With GGA-PBEsol, we obtain for BaSrSnTe3 (C2) a formation enthalpy of -1.22 eV per atom. With HSE, we obtain for TaMoRuRh5 (Amm2) a formation enthalpy of -0.50 eV per atom.